First-principles data

When 1H-MoS2 monolayer (free-standing) with one upper-face S replaced by O, plus one B atom is calculated with r²SCAN+rVV10 (remark: bonds of the sheet break open; a trap on the path costs more to leave; only between two bound sites, not for getting free), the zero-point correction to the barrier to pass through the sheet from where it lands (from above) is 0.03 eV.
We ran r²SCAN+rVV10 on a single Si atom on a freestanding 1H-WS2 monolayer with one S vacancy in the top surface (remark: bonds of the sheet break open; the atom probably desorbs more easily than it passes; assumes that the spin changes freely) and found that its zero-point correction to the barrier to pass through the sheet from where it lands (from above) is 0.01 eV.